DFT results

## Cu3NbPdTe4 [P-43m], temperature: 300, bands: hse06, carriers: electrons, doping: 19
strained cells' stresses (r2SCAN) results
longitudinal modulus, as AMSET was given it: 100 GPa

## PdGeS3 [C2/m, No. 12], temperature: 300, bands: hse06, carriers: holes, doping: 19
strained cells' stresses (r2SCAN+rVV10) results
longitudinal modulus, as AMSET was given it: 48 GPa

## Li4MgSeS2 [R3m, No. 160], temperature: 300, bands: hse06, carriers: holes, doping: 19
strained cells' stresses (r2SCAN) results
longitudinal modulus, as AMSET was given it: 93 GPa

## ordered GeAs0.5P1.5 [Pnma, No. 62], temperature: 300, bands: hse06, carriers: holes, doping: 19
strained cells' stresses (r2SCAN) results
longitudinal modulus, as AMSET was given it: 45 GPa

## LiSr2CuN2 [C2/m, No. 12], temperature: 300, bands: hse06, carriers: holes, doping: 19
strained cells' stresses (r2SCAN+rVV10) results
longitudinal modulus, as AMSET was given it: 91 GPa